Calculated properties

am-InGaZnO4, O atom (bonded to 1 In and 2 Ga; 3.17 Å from the defect) at an O vacancy holding one H (charge +1; as H on metal; the missing O was bonded to 3 In and 1 Ga; nearest metals In at 1.9 Å, In at 2.1 Å, Ga at 2.4 Å, In at 2.4 Å and Ga at 3.3 Å)
functional: LAK on r²SCAN geometries
remark: such values missed their lab check; a learned potential made the glass; includes a lasting rearrangement of the glass
¹⁷O QCC (C_Q): 4.57 MHz

aqueous-phase [As(C4H4O6)(OH)], trigonal pyramidal, singlet, ligand bound by 1 alcohol O and 1 carboxyl O, protonated at alcohol O and carboxyl O; ligand, in any protonation state: L-tartrate
functional: ωB97M-V/SMD//B3LYP-D4 with 12 explicit outer waters
total IAO charge on the outer water molecules: 0.03 e

2H-MoTe2 (P63/mmc), interstitial F
functional: DD-RSH-CAM
d_NN(F–Te) at q = +1: 1.92 angstrom

Al3 Cu2 (P-3m1), Cl_i
functional: PBEsol + defect scattering theory
remark: not checked against measurements; another form has nearly the same energy
isotropic average of the dilute-limit defect resistivity per at.%: 13.7 μΩ cm per at.%